First-principles data

1. TiIrCu2 [No. 123]: r²SCAN atomic volume 13 A^3/atom